Ir₃Li (space group P4/mmm), using the Ir₃Zn cell parameters
functional: r2SCAN
ρ_ph(300 K) in the ab plane: 10.60 uOhm cm
phonon-limited resistivity along the c axis at 300 K: 15.58 uOhm cm
dimensionless electron–phonon coupling λ_el-ph: 0.388
average distance an electron travels between collisions at 300 K: 6.695 nm

AlNbO₄ (aluminium niobate) (space group F4̄3m)
functional: MACE-MPA-0 (machine-learned potential)
remark: without LO-TO splitting
maximum zone-center phonon frequency (no LO-TO splitting): 939 cm-1

Ca3PdAl3Ge2 (space group P-62m)
functional: MACE-MPA-0 (machine-learned potential)
remark: without LO-TO splitting
maximum zone-center phonon frequency (no LO-TO splitting): 276 cm-1

TaN (tantalum mononitride) (space group Pm3̄m), using the WN cell parameters
functional: mBEEF
density of states within about 0.2 eV of the Fermi energy: 0.651 states/eV per atom

TiIrSi (space group P6̄2m)
functional: r2SCAN
density: 10.29 g/cm3
average nearest-neighbor distance: 2.490 Å
lattice parameter a: 6.274 Å
cell parameter along the c axis: 3.810 Å
avg. NN distance at the Ir site (12 neighbors): 2.733 Å

Fr6H2Br3Cl (space group Cm)
functional: PBE0+SOC
calculated band gap: 4.21 eV

BaAuO₂ (space group C2/m)
functional: PET-OMAD-S (machine-learned potential)
remark: without LO-TO splitting
maximum zone-center phonon frequency (no LO-TO splitting): 574 cm-1

SrNiBr₆ (space group R3̄m)
functional: PET-MAD-S 1.6 (machine-learned potential)
frequency of the lowest Γ-point optical mode (negative values denote imaginary frequencies): -30.39 cm-1